LDA on rescaled PBEsol geometries gives the (223) surface of TiN (Fm-3m) (unreconstructed, vicinal to Ti-ended (111), second lowest-energy edge termination in PBEsol at midway chemical potentials, whose least coordinated atom is Ti with 3 neighbours, with 0.33 more N atoms per period than the crystal and its terraces would have) (remark: not checked against measurements) a work function of 4.4 eV. Experiment gives TiN (Fm-3m) a work function of 4.5 eV.
DFT (r2SCAN) predicts that the (10-11) face of TaN (P-6m2, #187) (WC structure, slab thickness 17.2 Å, relaxed in a 1×1 cell, interlayer spacing 1.59 Å at the cut, Ta and N terminations on opposite surfaces) (remark: r2SCAN probably overstates the clean faces' magnetism) has a work function (on the side cut with Ta outermost) of 3.5 eV and a work function (on the side cut with N outermost) of 3.6 eV.
DFT-PBEsol gives the (20-21) surface of Co (P63/mmc) (unreconstructed, terrace ending in a close pair of planes, vicinal to (10-11), second lowest-energy edge termination in PBEsol, whose least coordinated atom is Co with 6 neighbours) (remark: not checked against measurements) a work function of 4.6 eV. In the lab, Co (phase not stated) shows a work function of 5 eV (typical literature value).
DFT (r2SCAN) gives the (110) surface of Pt2Si (I4/mmm) (16.7 Å slab, relaxed in the 1×1 cell, cut between atomic planes 1.39 Å apart, with Pt outermost on one side and Si on the other) a work function (on the side cut with Pt outermost) of 5.4 eV and a work function (on the side cut with Si outermost) of 4.4 eV.
DFT (r2SCAN) predicts that the (010) face of Cu<sub>3</sub>Sn (Pmmn, #59) (D0a structure, axes b < c < a, 17.1 Å slab, relaxed in the 1×1 cell, cut between atomic planes 2.14 Å apart, with Cu and Sn outermost on both sides) has a work function of 4.6 eV.